When the reaction Ni(iPr-dad)2* → Ni(CH3CH(CH3)NCHCHNC(CH3)CH3)(iPr-dad)* + H* on Ni/Si-terminated NiSi(111) precovered with 0.6 iPr-dad per nm² (1.54 nm² cell, iPr-dad: 1,4-diisopropyl-1,4-diazabutadiene) is calculated with r2SCAN+rVV10//rev-vdW-DF2 (remark: the same calculation in rev-vdW-DF2 missed its lab check on clean surfaces' barriers), the ΔE$_{TS}$ relative to the clean surface (gas-phase reference for both) is 1.34 eV.

We ran RPBE//rev-vdW-DF2 on Rh(acac)3(ads) → Rh(acac)2(ads) + acac(ads) on NH-precovered Rh(211) (5.6 NH/nm²) (1.78 nm² cell, acac: acetylacetonate) (remark: DFT didn't follow the whole path; it binds differently on the clean surface; the clean surface's value is doubtful) and found that its ΔE$_{TS}$ relative to the clean surface (gas-phase reference for both) is 0.94 eV.

We ran r2SCAN+rVV10//rev-vdW-DF2 on bond cleavage in CH$_{3}$CH(CH$_{3}$)OH* to yield CH$_{3}$CH(CH$_{3}$)O* and H* on Ru(0001) with an acetylacetonate adlayer of 2.5 ligands nm⁻² (1.59 nm² cell, acac: acetylacetonate) (remark: the same calculation in rev-vdW-DF2 missed its lab check on clean surfaces' barriers; the barrier may be too high, as the path starts above the reactants' lowest state; the clean surface's cell may differ in width) and found that its ΔE$_{TS}$ relative to the clean surface (gas-phase reference for both) is 0.28 eV.

We ran RPBE//rev-vdW-DF2 on Al(C$_{2}$H$_{5}$)$_{3}$* → Al(C$_{2}$H$_{5}$)$_{2}$* + C$_{2}$H$_{5}$* on the (111) face of Al$_{3}$Sc, Al/Sc-terminated, with 5.2 I nm⁻² preadsorbed (supercell area of 1.16 nm²) (remark: the saddle has no imaginary mode on a rigid slab; it binds differently on the clean surface) and found that its ΔE$_{TS}$ relative to the clean surface (gas-phase reference for both) is 0.88 eV.

We ran optB88-vdW//rev-vdW-DF2 on the reaction H2* → 2 H* on Si-terminated NiSi2(111) precovered with 13.0 Si per nm² (1.15 nm² cell) (remark: the same calculation in rev-vdW-DF2 missed its lab check on clean surfaces' barriers; the surface itself rearranges; it binds differently on the clean surface) and found that its ΔE$_{TS}$ relative to the clean surface (gas-phase reference for both) is -0.29 eV.

When the splitting of surface-bound HCOOH into surface-bound HCOO and one hydrogen adatom on iridium (111) precovered with methylcyclopentadienyl at an areal density of 1.9 nm⁻² (supercell area of 1.61 nm²) is calculated with RPBE//rev-vdW-DF2 (remark: the clean surface's cell may differ in width), the ΔE$_{TS}$ relative to the clean surface (gas-phase reference for both) is 0.04 eV.

We ran RPBE//rev-vdW-DF2 on the reaction Pt(CH3)3(Cp)* → Pt(cyclo[CCHCHCHCH])(CH3)3* + H* on Si-terminated PtSi(011) (axes b < a < c) precovered with 5.7 Cl per nm² (supercell area of 1.58 nm²) (remark: the surface itself rearranges; the layer rearranges into a higher form than its reference, and a lower one may exist; it binds differently on the clean surface) and found that its ΔE$_{TS}$ relative to the clean surface (gas-phase reference for both) is 1.70 eV.

When the reaction Mo((CH3)3CN)2(N(CH3)2)2* → Mo((CH3)3CN)2(CH3NCH2)(N(CH3)2)* + H* on Mo(321) precovered with 7.8 O per nm² (1.67 nm² cell) is calculated with r2SCAN+rVV10//rev-vdW-DF2 (remark: the same calculation in rev-vdW-DF2 missed its lab check on clean surfaces' barriers; the layer rearranges into a higher form than its reference, and a lower one may exist; the clean surface's value is doubtful), the ΔE$_{TS}$ relative to the clean surface (gas-phase reference for both) is 2.43 eV.